DFT results

C10H12CdN2O8S2 [P2_1/c]; r2SCAN+rVV10; average atomic basin volume of nitrogen from Bader analysis: 14.4 Å3; average atomic basin volume of hydrogen from Bader analysis: 4.4 Å3; average atomic basin volume of cadmium from Bader analysis: 14.9 Å3; average atomic basin volume of carbon from Bader analysis: 10.3 Å3; average atomic basin volume of oxygen from Bader analysis: 17.3 Å3; average atomic basin volume of sulfur from Bader analysis: 5.1 Å3
NbRb2CsTe4 [I-42m]; r2SCAN+rVV10; shortest Nb–Te distance: 2.63 Å; shortest Rb–Te distance: 3.56 Å; shortest Cs–Te distance: 3.72 Å
CuCs2F8 [C2/m]; r2SCAN; μ_Cu: 0.52 μ_B
AgKBr6 [P-1]; r2SCAN+rVV10; conduction-band effective mass at 17° from [11−1]: 0.12 m₀; conduction-band effective mass at 17° from [011]: 3.3 m₀
C20H25NO5 [P1]; HSE06; calculated VBM–CBM gap: 4.8 eV
PaGa2PbBr8 [P2/m]; r2SCAN+rVV10; ΔE to next VB (same spin): 0.80 eV; energy separation between the spin-up and spin-down valence-band maxima: 0.78 eV
AuNi4Zr [F-43m]; r2SCAN; cell volume per atom: 13 Å³/atom
SnLi2F6 [P4_2/mnm]; r2SCAN; hydrostatic pressure coefficient of the energy gap: 33.8 meV/GPa; calculated hydrostatic deformation potential of the gap (dE_g/dlnV): -1.86 eV; calculated a_V (lowest direct gap): -1.86 eV; bulk modulus under hydrostatic loading: 55.1 GPa